Simulation summary

With ωB97M-V//ωB97X-D3(BJ), we obtain for the gas-phase dissociation CH2FCN⁻ (much stretched) → CHFCN⁻ + H (parent molecule: fluoroacetonitrile) (remark: not checked against measurements) a ΔE of dissociation at 0 K of 2.34 eV.

Calculations on the gas-phase dissociation Ir(Me-amd)(C2H4)⁺ → Ir(Me-amd) + C2H4⁺ (Me-amd: N,N'-dimethylacetamidinato) with ωB97M-V//ωB97X-D3(BJ) (remark: not checked against measurements) yield a ΔE of dissociation at 0 K of 6.59 eV.